Hg4SSe3 (space group Cm) by MACE-MPA-0 (machine-learned potential) -> volume 30.1 Å3/atom
Ba2HfMnO6 (space group P4/mmm) by SevenNet-l3i5 (machine-learned potential) (remark: not the ground state) -> volume 13.8 Å3/atom
delafossite AgScO2 (space group R-3m) by GGA-PBE -> volume 14.2 Å3/atom
C1 Cr3 Ga2 (space group P4_132) by GGA-PBE -> volume 11.6 Å3/atom